First-principles data

cubic Zr4C3N [Pm-3m]
functional: DFT-PBE
remark: doubtful: it includes the strain energy of another functional's geometry
energy of mixing ΔE_mix (reference states: ZrN and ZrC, both in space group Fm-3m): -39.80 meV atom⁻¹

tetragonal Zr2CN [P4/mmm]
functional: WC
remark: doubtful: it includes the strain energy of another functional's geometry
energy of mixing ΔE_mix (reference states: ZrN and ZrC, both in space group Fm-3m): -43.56 meV atom⁻¹